Task: estimate the r2SCAN+rVV10 result for Bi2SeS2 (R-3m) (calculated at 300 K).
Answer: frequency at 50% cumulative lattice thermal conductivity 31 1/cm and frequency at 90% cumulative lattice thermal conductivity 100 1/cm

Task: estimate the DFT-r2SCAN result for ZnGaAlS4 (I-4) (calculated at 300 K).
Answer: frequency at 50% cumulative lattice thermal conductivity 48 1/cm and frequency at 90% cumulative lattice thermal conductivity 83 1/cm

Q: What does DFT-r2SCAN give for Y2ZrO5 (Pnma) (calculated at 300 K)?
A: The frequency at 50% cumulative lattice thermal conductivity is 81 1/cm and the frequency at 90% cumulative lattice thermal conductivity is 197 1/cm.

Task: estimate the DFT-r2SCAN result for Ca2BN2F (Pnma) (at 600 K).
Answer: frequency at 50% cumulative lattice thermal conductivity 84 1/cm and frequency at 90% cumulative lattice thermal conductivity 199 1/cm

Task: estimate the DFT-r2SCAN result for Rh2O3(II)-type gallia (calculated at 600 K).
Answer: frequency at 50% cumulative lattice thermal conductivity 90 1/cm and frequency at 90% cumulative lattice thermal conductivity 273 1/cm

Task: estimate the r2SCAN+U result for CdCo2F6 (P-31m) (at 300 K).
Answer: frequency at 50% cumulative lattice thermal conductivity 57 1/cm and frequency at 90% cumulative lattice thermal conductivity 150 1/cm

Task: estimate the r2SCAN+U result for Ga2AlVO6 (C2/c) (calculated at 300 K).
Answer: frequency at 50% cumulative lattice thermal conductivity 78 1/cm and frequency at 90% cumulative lattice thermal conductivity 198 1/cm

Q: What does DFT-r2SCAN give for Pd2In (Pnma) (calculated at 300 K)?
A: The frequency at 50% cumulative lattice thermal conductivity is 52 1/cm and the frequency at 90% cumulative lattice thermal conductivity is 131 1/cm.